DFT results

CH3CH(a) → CH3C(a) + H(a) on RuAl(110)-Al/Ru / RPBE//rev-vdW-DF2 (remark: the saddle is mainly another motion than the bond's breaking) / activation barrier from the adsorbed reactant: 0.06 eV
non-crystalline Ga2O3, O atom (bonded to 4 Ga; 3.60 Å from the defect) at interstitial H (charge -1; as a hydroxyl; nearest metals Ga at 2.4 Å, Ga at 2.5 Å, Ga at 2.7 Å, Ga at 3.3 Å and Ga at 3.3 Å) / HSE06 on r²SCAN geometries (remark: such values missed their lab check; a learned potential made the glass; metals trap two of the electrons; includes a lasting rearrangement of the glass) / quadrupole coupling C_Q of ¹⁷O: 3.38 MHz
Rh(CF3C(O)CC(CF3)O)(CO)2(a) → Rh(CO)2(a) + CF3C(O)CC(CF3)O(a) on rhodium (211) / r²SCAN+rVV10//rev-vdW-DF2 (remark: the same calculation in rev-vdW-DF2 missed its lab check; the barrier may be too low, as DFT didn't follow the whole path; the slab's lower magnetic state isn't used) / activation barrier from the adsorbed reactant: 0.71 eV
silicon, Te_Si-B_Si pair, N↑ − N↓ equivalent to 0 μB at q = +1 and 1 μB at q = 0 / r2SCAN (remark: depends on the cell's size; such values missed their lab check) / relaxation energy (charge +1, from the geometry of charge 0): 0.02 eV / Huang Rhys factor (charge +1, from the geometry of charge 0): 0.52 / effective phonon energy (charge +1, along the +1/0 configuration coordinate): 38 meV / relaxation energy (charge 0, from the geometry of charge +1): 0.02 eV / Huang Rhys factor (charge 0, from the geometry of charge +1): 0.50 / effective phonon energy (charge 0, along the +1/0 configuration coordinate): 36 meV
hydroxylated monoclinic HfO2(-111), with 2.3 terminal OH and 2.3 bridging OH per nm², band of the O-H stretch of hydrogen-bonded OH bonded to two Hf (2 modes per cell) at the reacting site before the step O-H* + Si(nPr)Cl3 → O-Si(nPr)Cl2* + HCl, 1.3 nm² cell / rev-vdW-DF2 (remark: not checked against measurements) / infrared intensity (per cell, field normal to the surface): 74 km/mol
bixbyite indium oxide (Ia-3, no. 206), V_In-Ga_In pair, 6-fold O-coordinated In site (mean distance 2.19 Å) and 6-fold O-coordinated In site (mean distance 2.19 Å), total magnetic moment 1 μB for q = -2 and 0 μB for q = -3, metastable configuration for q = -3 / DD-r²SCAN (remark: one charge is never the lowest (negative U)) / transition level above valence band (-2/-3): 2.74 eV / transition level below conduction band (-2/-3): 0.78 eV
aluminum antimonide, Mo_Al center, defect charge +1, spin moment 2 μB, concentration 1·10²⁰ cm⁻³, neglecting scattering by free electrons and holes / r²SCAN + T-matrix and Boltzmann transport (remark: this method missed its lab check on dopants that give free carriers; the defect's scattering is probably a little low; leaves out scattering by the defect's spin or reorientation) / lattice thermal conductivity at 300 K (free paths limited by boundaries to 20 nm): 4.62 W/(m K) / lattice thermal conductivity at 300 K (free paths limited by boundaries to 100 nm): 9.88 W/(m K) / lattice thermal conductivity at 300 K (free paths limited by boundaries to 1000 nm): 18.5 W/(m K)
glassy InGaZnO4, reaction Zn-O + HBr → Zn-Br + H-O of one molecule with one Zn-O bond, one Zn–O bond (1.92 Å, chosen for a low saddle-point energy), Zn under attack 4-fold coordinated by O, leaving O shared by 2 Ga and 1 Zn at 122° and 123° to the bond / PBE0-D3(BJ) on r²SCAN+rVV10 geometries (remark: a learned potential made the glass; the molecule falls apart with no barrier; the attacked bond doesn't fully break) / calculated gap of the cell at Γ (in the product): 3.25 eV